Task: estimate the DFT-PBEsol result for the Al3Co5(010) surface [Cmmm].
Answer: surface energy 2.39 J/m²

Task: estimate the G₀W₀@r²SCAN result for MoMg3O6 [R3].
Answer: theoretical band gap by G0W0 4.50 eV

Task: estimate the DFT-r2SCAN result for hexagonal NiMg2.
Answer: bulk modulus 71 GPa

Q: What does DD-r²SCANH with spin-orbit coupling give for ilmenite-type TiZnO3?
A: The theoretical band gap is 5.25 eV.
Experiment gives it a band gap of 3.1 eV.

Q: What does DFT-r2SCAN give for Fe8Mn [I4/mmm]?
A: The net magnetic moment is 0.00 μB per atom.

Task: estimate the DFT-HSE06 result for ordered Sr0.8Ca0.2Cl2 [Immm].
Answer: volume 28.0 Å³ per atom

Q: What does DFT-r2SCAN give for the (11-23) surface of Hf2V3Co [R-3m] (no spin)?
A: The surface energy is 2.65 J/m².

Q: What does r²SCAN+rVV10 give for KCuTe [P63/mmc]?
A: The bulk modulus is 35 GPa.

Task: estimate the DFT-r2SCAN result for the ZnBa2O3(111) surface [Pnma].
Answer: surface energy 0.68 J/m²

Q: What does DFT-HSE06 give for In4GeS4 [Pa-3]?
A: The net magnetic moment is 0.00 μB per atom.

Q: What does DFT-r2SCAN give for the ordered Sr0.75Ca0.25S(201) surface [Cmmm]?
A: The ionization potential is 4.80 eV.

Q: What does DFT-r2SCAN give for the Zn2PtHf(001) surface [Cmcm] (remark: on (001), C next to Hf, H to Hf and Pt)?
A: The barrier to splitting gaseous CH4 in r2SCAN is 0.53 eV, the barrier to splitting adsorbed CH4 in r2SCAN is 0.73 eV, the transition-state energy for splitting CH4 in r2SCAN is 0.53 eV and the energy of CH4's fragments side by side in r2SCAN is -0.24 eV.